Simulation summary

Crystal  Case  Functional  Result
aqueous species Ce(CH₃O₃S)(H₂O)₈²⁺  tricapped trigonal prismatic, doublet, ligand bound by 1 sulfuryl O; ligand, in any protonation state: methanesulfonate  B3LYP-D4/C-PCM with no outer waters  O–H distance for the bond involving the most positive hydrogen atom 0.971 Å; zero point energy EZP 637.6 kJ mol⁻¹; coordination number of cerium 9
[Fe(C₂H₃O₂)₃(H₂O)₃] dissolved in water  octahedral, sextet, ligand bound by 3 carboxyl O; ligand, in any protonation state: acetate  B3LYP-D4/C-PCM with no outer waters  O–H distance for the bond involving the most positive hydrogen atom 0.972 Å; zero point energy EZP 596.0 kJ mol⁻¹; coordination number of iron 6
aqueous species Ti(C₂H₄NO₂)(OH)(H₂O)₃²⁺  distorted octahedral, singlet, ligand bound by 1 O on N and 1 carbonyl O, protonated at amide N; ligand, in any protonation state: acetohydroxamate  B3LYP-D4/C-PCM with no outer waters  O–H distance for the bond involving the most positive hydrogen atom 0.974 Å; zero point energy EZP 410.9 kJ mol⁻¹; coordination number of titanium 6
aqueous [La(HSO4)(H2O)7]²⁺  square antiprismatic, singlet, ligand bound by 1 sulfuryl O, protonated at sulfuryl O; ligand, in any protonation state: sulfate  B3LYP-D4/C-PCM with no outer waters  O–H distance for the bond involving the most positive hydrogen atom 0.972 Å; zero point energy EZP 509.8 kJ mol⁻¹; coordination number of lanthanum 8
aqueous [Sn(C2H9N2)(OH)(H2O)3]²⁺  roughly square pyramidal, singlet, ligand bound by 1 amine N, protonated at amine N; ligand, in any protonation state: ethylenediamine  B3LYP-D4/C-PCM with no outer waters  O–H distance for the bond involving the most positive hydrogen atom 0.972 Å; zero point energy EZP 554.6 kJ mol⁻¹; coordination number of tin 5
[Mn(C₄H₅O₆)(H₂O)₄]⁺ in aqueous solution  octahedral, sextet, ligand bound by 1 alcohol OH and 1 carboxyl O, protonated at alcohol O, carboxyl O and coordinated alcohol O; ligand, in any protonation state: L-tartrate  B3LYP-D4/C-PCM with no outer waters  O–H distance for the bond involving the most positive hydrogen atom 0.971 Å; zero point energy EZP 524.5 kJ mol⁻¹; coordination number of manganese 6
aqueous [WO2(C7H4O3)(OH)2]²⁻  distorted octahedral, singlet, ligand bound by 1 carboxyl O and 1 phenolic O; ligand, in any protonation state: salicylate  B3LYP-D4/C-PCM with no outer waters  O–H distance for the bond involving the most positive hydrogen atom 0.969 Å; zero point energy EZP 338.7 kJ mol⁻¹; coordination number of tungsten 6
[MoO₃(C₆H₅O₃)(OH)]²⁻(aq)  distorted octahedral, singlet, ligand bound by 1 carbonyl O and 1 phenolic O; ligand, in any protonation state: maltolate  B3LYP-D4/C-PCM with no outer waters  O–H distance for the bond involving the most positive hydrogen atom 0.967 Å; zero point energy EZP 323.2 kJ mol⁻¹; coordination number of molybdenum 6
aqueous [Cr(SO4)2(H2O)4]⁻  octahedral, quartet, ligand bound by 2 sulfuryl O; ligand, in any protonation state: sulfate  B3LYP-D4/C-PCM with no outer waters  O–H distance for the bond involving the most positive hydrogen atom 0.972 Å; zero point energy EZP 362.2 kJ mol⁻¹; coordination number of chromium 6
aqueous species Cr(HSO₄)(H₂O)₅²⁺  octahedral, quartet, ligand bound by 1 sulfuryl O, protonated at sulfuryl O; ligand, in any protonation state: sulfate  B3LYP-D4/C-PCM with no outer waters  O–H distance for the bond involving the most positive hydrogen atom 0.976 Å; zero point energy EZP 414.2 kJ mol⁻¹; coordination number of chromium 6
[CeF₅(OH)]²⁻(aq)  octahedral, singlet  B3LYP-D4/C-PCM with no outer waters  O–H distance for the bond involving the most positive hydrogen atom 0.970 Å; zero point energy EZP 44.4 kJ mol⁻¹; coordination number of cerium 6
aqueous [Hf(H3SiO4)2(OH)4]²⁻  octahedral, singlet, ligand bound by 2 O, protonated at O ×6; ligand, in any protonation state: silicate  B3LYP-D4/C-PCM with no outer waters  O–H distance for the bond involving the most positive hydrogen atom 0.968 Å; zero point energy EZP 381.2 kJ mol⁻¹; coordination number of hafnium 6
[Y(C₆H₄O₂)(OH)(H₂O)₅] dissolved in water  dodecahedral, singlet, ligand bound by 2 phenolic O; ligand, in any protonation state: catecholate  B3LYP-D4/C-PCM with no outer waters  O–H distance for the bond involving the most positive hydrogen atom 0.970 Å; zero point energy EZP 569.5 kJ mol⁻¹; coordination number of yttrium 8
[Mg(C₃H₃O₄)(H₂O)₄]⁺ in aqueous solution  octahedral, singlet, ligand bound by 2 carboxyl O, protonated at carboxyl O; ligand, in any protonation state: malonate  B3LYP-D4/C-PCM with no outer waters  O–H distance for the bond involving the most positive hydrogen atom 0.978 Å; zero point energy EZP 428.9 kJ mol⁻¹; coordination number of magnesium 6